{"compound": "Mo", "space_group": "Im-3m, no. 229", "system": "pair of substitutional tungsten (replacing molybdenum) and interstitial carbon atoms, 108-site supercell, 3.94 Å apart, sharing 1 host neighbour, C beside 6 Mo", "method": "RPBE on rescaled r2SCAN geometries", "remark": "not checked against measurements", "binding energy E_b (positive values indicate an attractive interaction) [eV]": -0.030}
{"compound": "Ru", "space_group": "P6_3/mmc, no. 194", "system": "pair of substitutional copper (replacing ruthenium) and interstitial nitrogen atoms, 96-site supercell, 4.46 Å apart, sharing 1 host neighbour, N beside 6 Ru", "method": "PBEsol on rescaled r2SCAN geometries", "remark": "not checked against measurements; may not be converged with the k-mesh", "binding energy E_b (positive values indicate an attractive interaction) [eV]": 0.041}